Crystal; Case; Functional; Remark; Energy to dissolve bixbyite Y2O3 in the host and precipitate monoclinic HfO2 [eV per Y]; Change in vacuum-level offset upon doping (face nearer the dopants minus far face) [eV]
a free-standing (-111) film of 6 cation layers cut from monoclinic (P21/c) HfO2; bare, doped with 2 Y for Hf and 1 O vacancy per 44 Å² cell, dopants in the second cation layer; PBEsol on r2SCAN+rVV10 geometries; "not checked against measurements; includes a move of the O vacancy to the surface"; 0.263; -0.78